crystal & symmetry & theory & result \\
\hline
Ra2CaPtO6 & Fm-3m & r²SCAN & calculated E$_{g}$ (insulating spin channel) 3.31 eV \\
ordered Cs$_{0.6}$Li$_{0.4}$Br$_{0.6}$Cl$_{0.4}$ & I4/mmm & r2SCAN+rVV10 & energy offset between the first and second valence bands 0.00 eV \\
AgMnOS & P4/nmm & r²SCAN & magnitude of e²qQ/h at the S site 10.9 MHz; position of the highest-frequency peak in the sulfur NQR spectrum 5.45 MHz \\
SmCrTeO$_{6}$ & P$\bar{3}$1c & r2SCAN+U & 11 component of the elastic stiffness tensor in Voigt notation 289 GPa; 12 component of the elastic stiffness tensor in Voigt notation 131 GPa; 13 component of the elastic stiffness tensor in Voigt notation 106 GPa; 33 component of the elastic stiffness tensor in Voigt notation 197 GPa; 44 component of the elastic stiffness tensor in Voigt notation 83.5 GPa; 15 component of the elastic stiffness tensor in Voigt notation 27.0 GPa \\
Ba-Rh-In compound Ba$_{4}$Rh$_{2}$In$_{3}$ & C2/m & r²SCAN & ⟨q$_{Bader}$⟩(Ba) 0.96 e; ⟨q$_{Bader}$⟩(Rh) -1.16 e; ⟨q$_{Bader}$⟩(In) -0.50 e \\
La-Zn-In compound La$_{3}$ZnIn$_{2}$ & P4/mmm & r²SCAN & Re(ε) at 633 nm -1.5; optical dielectric constant (imaginary part, 633 nm) 24 \\
barium nickel iron fluoride (BaNiFeF$_{7}$) & Cc & r2SCAN+U & ⟨q$_{Bader}$⟩(Ba) 1.77 e; ⟨q$_{Bader}$⟩(Ni) 1.49 e; ⟨q$_{Bader}$⟩(Fe) 2.13 e; ⟨q$_{Bader}$⟩(F) -0.77 e \\
LaTiSi & P4/nmm & r²SCAN & worst-axis resistivity scaling figure of merit ρ$_{0}$ × λ 45.1 ×10⁻¹⁶ Ω m² \\
Ba$_{2}$HgO$_{2}$At$_{2}$ & C2/m & r2SCAN+rVV10 shifted to the HSE06 gap & energy at which direct absorption first reaches 1 per micrometre 3.86 eV; calculated absorption edge offset above E$_{g}$ 0.38 eV; energy at which direct absorption first reaches 10 per micrometre 4.39 eV; linear absorption coefficient (direct transitions, 589 nm) 0.00 per μm; photovoltaic efficiency limit of a 0.5 μm film from direct optical transitions 0.2 % \\
Pd4AgB & Immm & r²SCAN & Pd 4d projected DOS at the Fermi level (states/eV per Pd atom) 0.24; Ag 4d projected DOS at the Fermi level (states/eV per Ag atom) 0.081; B 2p projected DOS at the Fermi level (states/eV per B atom) 0.22 \\
Ti-V-Mo compound TiV$_{5}$Mo$_{6}$ & Immm & r²SCAN & worst-axis resistivity scaling figure of merit ρ$_{0}$ × λ 7.75 ×10⁻¹⁶ Ω m² \\
copper fluoride (CuF$_{2}$) & Pbca & r²SCAN & density of states effective mass for electrons 24 m_0; effective DOS N$_{c}$ (T = 300 K) 2.9e+21 per cm³; E(next same-spin CB) − E(lowest CB) 0.00 eV; hole mass 5.1 m_0; m$_{h}$* (DOS) 5.9 m_0; N$_{v}$ at 300 K 3.6e+20 per cm³ \\
Nb-Sn compound NbSn$_{3}$ & Imm2 & r²SCAN & E$_{form}$ 0.04 eV atom⁻¹ \\
rubidium nickel plutonium oxide (Rb$_{2}$NiPu$_{3}$O$_{12}$) & P$\bar{1}$ & r2SCAN+U & number of electrons in occupied 5f states per Pu atom 4.8; centre of gravity of the occupied Pu 5f states with respect to the top of the valence band -2.17 eV; number of electrons in occupied 2p states per O atom 4.5; centre of gravity of the occupied O 2p states with respect to the top of the valence band -2.72 eV \\
Y4GaPS2 & P2/m, no. 10 & r²SCAN & absorption cross section per unit volume of a small sphere in water from 400 to 700 nm 20 μm²/μm³; absorption cross section per unit volume of a small sphere in water from 700 to 1350 nm 9.7 μm²/μm³ \\
Nb-Rh-Pt compound Nb$_{2}$Rh$_{3}$Pt & Cmmm & r²SCAN & calculated E$_{g}$^SOC 0.00 eV \\